1. HfPbO2S (space group P4/mmm, No. 123), at 15 GPa: GGA-PBE calculated band gap 1.3 eV
2. Al2InSc3N6 (space group Cm, No. 8), +0.75% biaxial strain in the (001) plane: GGA-PBEsol lattice constant a 16.07 Å, lattice constant b 3.124 Å, lattice constant c 5.378 Å, density 5.068 g/cm³, mean distance to the nearest neighbour 2.147 Å, shortest distance from In to its first shell of neighbours 2.219 Å